Mo6PtAg in Pm-3 | OFR2 | density of states within about 0.4 eV of the Fermi level: 0.938 states/eV per atom
SrPbSe2 in No. 166, (11-20)-oriented surface, 4.4 Å thick film | hybrid DFT (HSE06) | calculated smallest direct gap: 3.060 eV
orthorhombic SrCuO2, Y substituting for Sr, 1-in-8 replacement | N12 | density of states within about 0.4 eV of the Fermi level: 0.237 states/eV per atom
LiTiFePt in No. 216 | DFT (PBEsol) | lowest optical phonon at the zone centre (negative if imaginary): 165.1 cm⁻¹